Computed values

NiFeB in Ima2, under biaxial strain of +1.2% in the (001) plane by WC => density of states within about 0.2 eV of the Fermi level 0.772 states/eV per atom, spin polarisation near the Fermi level -32.99 %, largest spin moment on one atom 1.818 μB
CuAgN in P-6m2 by PW91 => density of states within about 0.2 eV of the Fermi level 0.400 states/eV per atom, mean Fermi velocity 5.238 10⁵ m/s
AsTaTe4 in Cmmm, at p = 0.5 GPa by r2SCAN meta-GGA => density of states within about 0.2 eV of the Fermi level 0.355 states/eV per atom
Ag3Pd3Sn2 in Pm, on the lattice of Ag3Cu3Sn2 by revPBE => density of states within about 0.2 eV of the Fermi level 0.328 states/eV per atom
PbCuZr in P6_3/mmc by rev-vdW-DF2 => density of states within about 0.2 eV of the Fermi level 0.388 states/eV per atom
PbLi3 in Fm-3m, at the lattice parameters of Li3Ga by r2SCAN meta-GGA => density of states within about 0.2 eV of the Fermi level 0.269 states/eV per atom, mean Fermi velocity 9.521 10⁵ m/s
La2GaAl2As in Imm2, +1.6% biaxial strain in the (001) plane by DFT (PBE) => density of states within about 0.2 eV of the Fermi level 0.252 states/eV per atom, energy relative to the unstrained cell 4.276 meV/atom, mean in-plane stress, positive in tension 1.680 GPa
Ga3InN2As2 in Pm by DFT (PBE) => density of states within about 0.2 eV of the Fermi level 0.112 states/eV per atom